Computed values

According to r2SCAN, the TaW6 (010) surface [Fmmm, #69] (slab thickness = 6.7 Å) has a surface formation energy of 3.5 J/m^2. At the PBE level, the (100) surface of monoclinic GaAlO3 [C2/m] (11.7 Å film) (remark: doubtful: it includes the strain energy of another functional's geometry) shows a surface formation energy of 0.8 J/m^2.